First-principles data

| Crystal | System | Functional | Remark | Result |
|---|---|---|---|---|
| interstitial H near the interface of SiO2 on GaN(1-100) | 3.5 Å into the amorphous SiO2 from interface 2, bonded to 1 O at charge +1, bonded to 1 Si at charge -1 | HISS | one site in one model; a metastable level in HSE06; the same calculation in HSE06 missed its lab check | (0/-1) charge transition level above the VBM of GaN 1.85 eV |
| N substituting for O near the interface of Al2SiO5 on GaN(0001) | 0.8 Å from interface 1 into the amorphous Al2SiO5 layer, Ga-polar GaN(0001) in contact with a-Al2SiO5, site with 2 Al, 1 Ga nearest neighbours | r²SCAN | one site in one model; a metastable level in HSE06; not converged with the cell's size; the same calculation in HSE06 missed its lab check | (+2/+1) charge transition level above the VBM of GaN 1.10 eV |
| oxygen vacancy with an added hydrogen atom near the interface of Al2O3 deposited on GaN(0001) | interface 1 between GaN (Ga face, (0001)) and amorphous Al2O3, 4.8 Å into the Al2O3 | TASK | one site in one model; one charge is only metastable; includes a wider rearrangement of the stack; the same calculation in HSE06 missed its lab check | (+1/-1) charge transition level above the VBM of GaN 3.35 eV |
| N dangling bond (backed by two Si) with O in place of the N near the interface of Si3N4 on the polar faces of GaN | interface 2 between GaN (N face, (000-1)) and amorphous Si3N4, 2.5 Å into the Si3N4 | TASK | one site in one model; one charge is only metastable; the glass itself may hold the carrier; the same calculation in HSE06 missed its lab check | (+2/+1) charge transition level above the VBM of GaN -0.31 eV |
| O on N's site with added H near the interface of pseudomorphic Al0.25Ga0.75N on GaN(0001) | 3.4 Å into the Al0.25Ga0.75N from interface 1, the Ga face, (0001), of GaN against Al0.25Ga0.75N | HSE06 | one site in one model; a metastable level; this method missed its lab check | (+1/0) charge transition level above the VBM of GaN 1.52 eV |